- IrPt2Zn3 in Cmmm, no. 65: r2SCAN resistivity times mean free path along worst axis 18.8 ×10⁻¹⁶ Ω m²
- MgAg3Zn2 in P4/mmm, no. 123: r2SCAN resistivity times mean free path along worst axis 12.1 ×10⁻¹⁶ Ω m²
- ErCoGe2 in Cmcm, no. 63: r2SCAN resistivity times mean free path along worst axis 40.7 ×10⁻¹⁶ Ω m²
- GdMnB4 in Pbam, no. 55: r2SCAN resistivity times mean free path along worst axis 40.5 ×10⁻¹⁶ Ω m², spin polarisation of current 2 %
- YbAl3AmO7 in Cmm2, no. 35: r2SCAN resistivity times mean free path along worst axis 579 ×10⁻¹⁶ Ω m², spin polarisation of current 100 %
- Ni8ZnSi2 in Immm: r2SCAN resistivity times mean free path along worst axis 18.9 ×10⁻¹⁶ Ω m²
- Pd2Au5In in Pbam, no. 55: r2SCAN resistivity times mean free path along worst axis 20.4 ×10⁻¹⁶ Ω m²
- Sc5ZrAs6 in C2/m, no. 12: r2SCAN resistivity times mean free path along worst axis 30.1 ×10⁻¹⁶ Ω m²